Within DFT-r2SCAN, rock-salt cadmium telluride (#225) is found to have an elastic shear modulus of 22 GPa and a Young's modulus E of 58 GPa. In the lab, CdTe (F-43m) shows a shear modulus of 13.9 GPa (polycrystal). In the lab, CdTe (zincblende, F-43m) shows a Young's modulus of 37 GPa. Within DFT-PBE, V$_3$CrN$_4$ (#187) is found to have a mass density of 6.41 g cm⁻³, a decomposition energy (negative if stable) of -10 meV atom⁻¹, an E$_{coh}$ of 6.18 eV atom⁻¹ and a DOS at the Fermi level of 0.44 per eV per atom. Within DD-r2SCANH, α-cristobalite aluminum phosphate is found to have a calculated E$_{gap}$ of 10.67 eV. Experimentally, AlPO4 (phase not stated) has an optical gap of 8.1 eV. Pd$_4$Ca$_2$GeAs (#31) was studied in DFT-PBEsol, where its formation energy per atom equals -0.82 eV atom⁻¹. Within r2SCAN+rVV10, Cr$_2$MgO$_2$Cl$_4$ (#14) (remark: the magnetic order is undecided) is found to have a maximum local moment m$_{max}$ of 2.42 Bohr magnetons and a volume magnetization μ$_{0M}$ of 0.42 T. KIF$_3$ (#131) was studied in DFT-PBE, where its mass density equals 2.31 g cm⁻³, its decomposition energy (negative if stable) equals 38 meV atom⁻¹ and its E$_{coh}$ equals 3.02 eV atom⁻¹. Within DFT-PBE, RbYO2 (R-3m) is found to have a volume of 17.5 A^3/atom. PbLiH$_3$ (#221) was studied in DFT-r2SCAN, where its volume equals 10.8 A^3/atom.